Calculated properties

| Formula | Symmetry | Functional | Result |
|---|---|---|---|
| MgBeTe2 | No. 122 | r²SCAN+rVV10 | in-plane (ab) hole effective mass 0.67 m0; c-axis hole mass m_h,c 0.61 m0 |
| Ge3Se2I2 | No. 12 | r²SCAN+rVV10 | heat of formation -0.21 eV/atom |
| Pd2As2O7 | C2/c | r²SCAN | V/N 13.5 Å^3/atom |
| LaMg2Co | No. 63 | r²SCAN | Mg NQCC (absolute value) 4.80 MHz; highest-frequency Mg NQR line 1.37 MHz; electric field gradient V_zz at Co -5.22 ×10²¹ V/m²; electric field gradient asymmetry η at the cobalt nucleus 0.01; Co NQCC (absolute value) 53.0 MHz; highest-frequency Co NQR line 11.4 MHz |